Calculated properties

crystal; symmetry; system; functional; remark; result
Y3Pt2Ni; -; (110) film, about 12 Å thick ({110} on the underlying cubic axes), with Au for the outermost Pt; GGA-PBEsol; doubtful; work function φ 3.3 eV
BaLa2ZnS5; I4/mcm, #140; Ce atom occupying a La lattice site, 1 of 8 replaced; PET-OMat-S (machine-learned potential); -; ΔE_sub 0.5 eV
LiZrSe2; P-3m1, #164; -; mBEEF; doubtful: it includes the strain energy of another functional's geometry; ΔEf -1.4 eV/atom
Sc6Al2N; Fm-3m, #225; neutral H in an interstitial position, calculated in a cell of 36 atoms; HSE; -; near-Fermi-level density of states (DOS, window half-width ≈ 0.4 eV) 0.689 states/eV per atom
(10-10)-oriented Ga3Al2SbN3As3 surface; P31m, #157; t_film = 10.3 Å; HSEsol; -; calculated smallest valence-to-conduction band gap at the same k-point 1.152 eV
(0001)-oriented Ba3MnN3 surface; P63/m, #176; t_film = 10.9 Å; optPBE-vdW; doubtful: it includes the strain energy of another functional's geometry; E_surf 0.6 J m-2
Ir4Cu; I4/m, #87; -; SCAN+rVV10; -; near-Fermi-level density of states (DOS, window half-width ≈ 0.2 eV) 0.812 states/eV per atom
RuSeTe; P213, #198; neutral Ru on the Te site, calculated in a cell of 24 atoms; AM05; -; "net magnetic moment of the simulation cell (spin only) 2 μ_B; highest spin magnetic moment among all atomic sites 1.008 μ_B"